Computed values

HSE06 at r2SCAN's lattice predicts that a sulfur-on-zinc antisite defect (SZn) in zinc-blende ZnS (charge state +1, Cs symmetry, close to C2v) has an average distance between the defect S atom and 2 neighboring S atoms (64-site supercell, single k-point) of 2.095 Å.